r²SCAN+rVV10 gives C10H8CdClN3S in P-1 a zz component of the Cd electric-field-gradient tensor in its principal axis system of -5.88 ×10²¹ V/m², a cadmium electric field gradient (EFG) asymmetry parameter of 0.84, a zz component of the S electric-field-gradient tensor in its principal axis system of 21.2 ×10²¹ V/m², a sulfur electric field gradient (EFG) asymmetry parameter of 0.21, a S quadrupolar coupling magnitude of 35.5 MHz and a frequency of the uppermost S NQR line of 17.9 MHz.

r2SCAN meta-GGA predicts that LaCe2YS4 in P2/m, monoclinic has a ρλ figure of merit along the worst transport axis of 15.9 ×10⁻¹⁶ Ω m².

r²SCAN+rVV10 gives RbCu2Br2Cl in Cmcm, orthorhombic a hull distance of 28 meV per atom, a cohesive energy of 3.21 eV/atom and a mass per unit volume of 4.33 g/cc.

r2SCAN meta-GGA predicts that Pd6PtAu3 in Pbam has a cell volume per atom of 15.8 Å³/atom.

r2SCAN meta-GGA predicts that Ca2V2O7(O2) in C2/c, monoclinic has a hole effective mass m_h* at 16° from the (100) normal of 2.1 m0, a b-axis hole effective mass of 27 m0 and an effective mass of holes at 16° to the c-axis of 28 m0.

r2SCAN meta-GGA gives AuZn in I41/amd a ρλ figure of merit along the worst transport axis of 18.5 ×10⁻¹⁶ Ω m².

HSE06 hybrid DFT predicts that Mg4MnN4 in P-1 has a calculated energy gap of 1.49 eV.

r2SCAN meta-GGA predicts that BaVS3 in Cc, monoclinic has a VBM offset between the two spin channels of 0.76 eV and an opposite-spin CBM relative to the overall CBM of 0.19 eV.

r²SCAN+rVV10 predicts that C6H3ClF5N in P-1, triclinic has a heat of formation of -0.75 eV/atom.

r²SCAN+U predicts that NbV3O8 in Cm, monoclinic has a m_e* of 17.00 m0.

r²SCAN+U predicts that MgV2(PO4)2(OH)2 in P-1, triclinic has a mean Bader effective charge Q_B of Mg of 1.77 e, a mean Bader effective charge Q_B of V of 2.03 e, a mean Bader effective charge Q_B of H of 0.62 e, a mean Bader effective charge Q_B of P of 3.90 e and a mean Bader effective charge Q_B of O of -1.49 e.

r²SCAN+U predicts that CuFeF5 in P-1 has a heat of formation of -2.28 eV/atom.

r2SCAN meta-GGA predicts that CuAl2O4 in I41/amd has a net spin moment of 0.00 μ_B/atom.

r2SCAN meta-GGA predicts that Nb4C2BiAs in P-6m2 has a DOS(E_F) of 0.42 per eV per atom.

r²SCAN+rVV10 gives La6CoAs2 in Pmc21, orthorhombic a La–Co nearest-neighbor distance of 2.79 Å and a La–As nearest-neighbor distance of 3.16 Å.

r2SCAN meta-GGA predicts that SrPt2Ga2 in I4/mmm, tetragonal has a mean Bader effective charge Q_B of Sr of 1.44 e, a mean Bader effective charge Q_B of Pt of -1.28 e and a mean Bader effective charge Q_B of Ga of 0.56 e.